First-principles data

## N on O's site with added H near the interface of amorphous HfO2 on amorphous In2O3, 5.5 Å into the amorphous In2O3 from interface 1
TASK results
remark: one site in one model; a metastable level in HSE06; the glass itself may hold the carrier; the passivant doesn't stay bonded at the defect; includes a wider rearrangement of the stack; the same calculation in HSE06 missed its lab check
transition level above valence band of amorphous In2O3 (+2/+1): 0.25 eV